DFT results

Q: What does LDA give for InB2P3 (Cmcm)?
A: The DOS within ~0.4 eV of E_F is 0.166 states/eV per atom.

Task: estimate the PBE result for CaAl2CGe (P3m1).
Answer: formation energy -0.10 eV/atom